First-principles data

With r2SCAN, we obtain for LaRuPN (space group P4/nmm, No. 129) a K0 of 177 GPa.
With r2SCAN+rVV10, we obtain for BiInS (space group Pnma, No. 62) a K0 of 32 GPa.